With B3LYP-D4/C-PCM with 12 explicit outer waters, we obtain for aqueous [Cu(NH3)(OH)(H2O)3]⁺ (square pyramidal, doublet) (remark: a structure keeps a stray imaginary mode) a mean coordination bond length ⟨Cu–NH3⟩ of 2.021 angstrom, an average Cu–O distance to the hydroxo ligands of 1.934 angstrom, a mean copper–oxygen distance for inner-sphere water ligands of 2.169 angstrom, a number of hydrogen bonds donated to outer-sphere water molecules of 8 and a number of H-bonds accepted from outer-shell waters of 3.